DFT results

Compound	Case	Theory	Remark	Energy relative to 0.5 perovskite CaTiO3 + 0.5 perovskite SrZrO3 [meV per formula unit]
CaTiO₃ in the perovskite structure with 4 Sr and 4 Zr substituting for Ca and Ti, respectively, per 8 f.u.	one quasi-random structure, cell and atomic positions fully optimized	PBEsol	not checked against measurements; the perovskite cell's tilts and polarity may come from its cation order	114.1